Calculated properties

rev-vdW-DF2//r²SCAN+rVV10 predicts that the reaction [C6H5N]H* + HfCl4 → [C6H5N]HfCl3* + HCl at a full inhibitor layer of aniline (bound by aniline + NH2* → C6H6N* + NH3; 3.8 per nm²), less one molecule per cell, on aminated monoclinic HfO2(001) with 3.8 × 10¹⁴ cm⁻² bridging NH2 and 3.8 × 10¹⁴ cm⁻² bridging OH (1.06 nm² surface unit cell) (remark: not checked against measurements; from a constrained structure, not a true saddle; the slab has a lower form; the true top may be higher) has a transition-state level, with the zero of energy at the separated reactants of -0.25 eV and an activation barrier relative to the adsorbed state of 1.24 eV.
r²SCAN+rVV10 gives the reaction Hf(NMe2)4 → C8H23HfN4* + H* (by C-H scission; Hf(NMe2)4 = tetrakis(dimethylamido)hafnium) at a full inhibitor layer of butyltrihydroxysilane (bound by Si(nBu)(OH)3 → SiC4H11O3* + ½ H2; 5.4 per nm²) on clean Cu(111) surface (1.48 nm² surface unit cell) (remark: not checked against measurements; a surface atom is drawn up, over an unknown barrier; from a constrained structure, not a true saddle; the reference layer relaxed to a lower form) a transition-state level, with the zero of energy at the separated reactants of 2.70 eV and an activation barrier relative to the adsorbed state of 3.26 eV.
optB88-vdW//r²SCAN+rVV10 gives the reaction Hf(MeCp)2Me2 → C14H19Hf* + H* (by C-H scission; Hf(MeCp)2Me2 = dimethylbis(methylcyclopentadienyl)hafnium) at a full inhibitor layer of butanethiol (bound by BuSH → C4H9S* + ½ H2; 5.7 per nm²), less one molecule per cell, on clean Ru(0001) surface (1.57 nm² surface unit cell) (remark: not checked against measurements) a transition-state level, with the zero of energy at the separated reactants of 1.24 eV, an activation barrier relative to the adsorbed state of 2.18 eV, a transition-state energy difference between the inhibited and uninhibited surfaces (inhibited − uninhibited, each at its best site) of 2.91 eV and a ΔE, separated reactants → adsorbed products of 0.52 eV.
r²SCAN+rVV10 gives the reaction O-H* + HfCl4 → O-HfCl3* + HCl at a full inhibitor layer of (tert-butyl)(dimethylamino)dimethylsilane (bound by SiMe2(tBu)(NMe2) + H* → SiC6H15* + C2H7N; 2.1 per nm²), less one molecule per cell, on amorphous SiO2 with 4.1 OH/nm² (1.45 nm² surface unit cell) (remark: not checked against measurements; one patch of a glass that a learned potential made; the slab has a lower form) a transition-state level, with the zero of energy at the separated reactants of -0.61 eV, an activation barrier relative to the adsorbed state of 0.55 eV, a transition-state energy difference between the inhibited and uninhibited surfaces (inhibited − uninhibited, each at its best site) of 0.12 eV, a ΔE, separated reactants → adsorbed products of -0.74 eV and an overall reaction energy, separated reactants to separated products of -0.46 eV.
optB88-vdW//r²SCAN+rVV10 predicts that the reaction Mo(NtBu)2(NMe2)2 → Mo(NtBu)(NMe2)2* + NtBu* (Mo(NtBu)2(NMe2)2 = bis(tert-butylimido)bis(dimethylamido)molybdenum) at a full inhibitor layer of aniline (bound by aniline → C6H6N* + ½ H2; 2.7 per nm²), less one molecule per cell, on clean W(110) surface (1.48 nm² surface unit cell) (remark: not checked against measurements; from a constrained structure, not a true saddle) has a transition-state level, with the zero of energy at the separated reactants of 1.14 eV, an activation barrier relative to the adsorbed state of 2.50 eV and a transition-state energy difference between the inhibited and uninhibited surfaces (inhibited − uninhibited, each at its best site) of 5.64 eV.
optB88-vdW//r²SCAN+rVV10 predicts that the reaction Ru(tmm)(CO)3 → Ru(tmm)(CO)2* + CO* (Ru(tmm)(CO)3 = tricarbonyl(trimethylenemethane)ruthenium) at a full inhibitor layer of 1-octanethiol (bound by OctSH → C8H17S* + ½ H2; 5.6 per nm²), less one molecule per cell, on clean TiN(100) surface (1.78 nm² surface unit cell) (remark: not checked against measurements; a higher saddle may lie on the way; from a constrained structure, not a true saddle; the reference layer relaxed to a lower form) has a transition-state level, with the zero of energy at the separated reactants of 2.05 eV and a transition-state energy difference between the inhibited and uninhibited surfaces (inhibited − uninhibited, each at its best site) of 2.63 eV.